First-principles data

[r2SCAN] baddeleyite (zirconium(IV) oxide), Ni at the Zr position, net spin 2 μB at charge +2 and 1 μB at charge +1, in a metastable form at charge +1 (remark: the same atoms are lower as another defect; one charge would lose its carrier to a band; such energies were too low in their lab check): Eem for electron capture at q = +2 (vertical, if radiative) = 3.60 eV